First-principles data

## one Cs atom on a substrate-free 1T-ZrS2 single layer with an isolated S vacancy in the upper atomic plane of S, adsorption minimum, atom coming from beneath the sheet
r2SCAN+rVV10 results
remark: this method missed its lab check
height above the sheet's mid-plane: -4.04 Å

## one H atom on free-standing monolayer h-BN with a single N vacancy, the relaxed defect's two sides differ, and one is called the upper, at the transition state for passing through
r2SCAN+rVV10 results
height above the sheet's mid-plane: -0.14 Å
Bader charge of H: -0.66 e
magnetic moment in the PAW sphere of H: 0.00 μB
shortest distance from the guest H to the sheet's B: 1.11 Å
largest displacement of an atom of the sheet: 0.55 Å
deformation energy of the sheet: 1.16 eV

## one He atom on free-standing monolayer 1H-WSe2 with one Se vacancy in the upper face, at the transition state for passing through
r2SCAN+rVV10 results
height above the sheet's mid-plane: -0.82 Å
lateral distance from the defect's centre: 1.78 Å
Bader charge of He: -0.12 e
shortest distance from the guest He to the sheet's W: 1.77 Å
widening of the opening (mean in-plane move of the nearest atoms away from the guest): 0.14 Å
largest displacement of an atom of the sheet: 0.32 Å

## one Ga atom on free-standing monolayer 1H-MoTe2 with O in place of one Te of the upper face, where it lands from above
r2SCAN+rVV10 results
remark: this method missed its lab check
height above the sheet's mid-plane: 2.99 Å

## single Mg atom on freestanding monolayer 1H-MoTe2 with an O_Te substitutional defect in the upper face, transition-state structure for through-plane migration across the sheet
r2SCAN+rVV10 results
height above the sheet's mid-plane: -2.53 Å
Bader charge of Mg: 1.56 e
Hirshfeld moment of Mg: 0.01 μB
net spin moment: 0.0 μB
shortest Mg-Te distance: 2.50 Å
shortest Mg-Mo distance: 3.13 Å

## single Pb atom on freestanding monolayer 1H-MoSe2 with an O_Se substitutional defect in the upper face, at its adsorption site for approach from above
r2SCAN+rVV10 results
remark: this method missed its lab check
height above the sheet's mid-plane: 3.44 Å

## one Pb atom on a substrate-free 1T-TiS2 single layer with an isolated S vacancy in the upper atomic plane of S, adsorption minimum, atom coming from beneath the sheet
r2SCAN+rVV10 results
remark: this method missed its lab check
height above the sheet's mid-plane: -3.22 Å

## one V adatom on free-standing monolayer h-BN with a Stone-Wales defect, at its adsorption site for approach from above
r2SCAN+rVV10 results
remark: this method missed its lab check; the atom heals the defect
height above the sheet's mid-plane: 1.11 Å

## one Ru adatom on free-standing monolayer h-BN with a Stone-Wales defect, at its adsorption site for approach from above
r2SCAN+rVV10 results
remark: this method missed its lab check; the atom heals the defect
height above the sheet's mid-plane: 1.60 Å

## single Ga atom on freestanding 1H-WSe2 monolayer with two adjacent Se vacancies in the top Se layer, transition-state structure for through-plane migration across the sheet
r2SCAN+rVV10 results
height above the sheet's mid-plane: -2.23 Å
Bader charge of Ga: 0.71 e
Hirshfeld moment of Ga: 0.19 μB
net spin moment: 1 μB
shortest Ga-Se distance: 2.25 Å
shortest Ga-W distance: 2.53 Å